Computed values

monoanion [Au(C2H4NO2)(OH)]⁻ in water solution, linear, singlet, ligand bound by 1 amine N; ligand, in any protonation state: glycinate | ωB97M-V/SMD//B3LYP-D4 with no outer waters | intrinsic atomic orbital charge on Au 0.44 e | intrinsic atomic orbital charge on the glycinate ligand -0.74 e | intrinsic atomic orbital charge on the hydroxide ligand -0.70 e | intrinsic atomic orbital charge on the most positive H 0.378 e